First-principles data

- H interstitial near the amorphous HfO₂/amorphous SiO₂ interface, site in a-HfO₂ at 5.5 Å from interface no. 2, bound to 1 O in the +2 state and to 3 Hf in the -1 state: r2SCAN meta-GGA (remark: one site in one model; a metastable level in HSE06; the H stays a proton, with its electrons on the stack's own atoms; the same calculation in HSE06 missed its lab check) Et − Ev (0/-1), a-HfO₂ 1.22 eV
- H interstitial near the amorphous HfO₂/amorphous Al₂O₃ interface, site in a-Al₂O₃ at 0.8 Å from interface no. 2, bound to 1 O in the +1 state and to 2 Hf in the -1 state: r2SCAN meta-GGA (remark: one site in one model; a metastable level in HSE06; the H stays a proton, with its electrons on the stack's own atoms; a charge may be bound only by the small cell; its depth differs with its charge; the same calculation in HSE06 missed its lab check) Et − Ev (+1/0), a-HfO₂ 4.10 eV